Simulation summary

| Crystal | Case | Functional | Hydrogen vacancy migration energy Em (machine-learning interatomic potential) [eV] | 3D percolation barrier for hydrogen vacancy hopping, computed with a machine-learning force field (MLFF) [eV] |
|---|---|---|---|---|
| rock-salt HNa | ion: H, by: vacancy | the learned potential PET-MAD (on structures that it relaxed and DFT didn't) | 0.51 | 0.51 |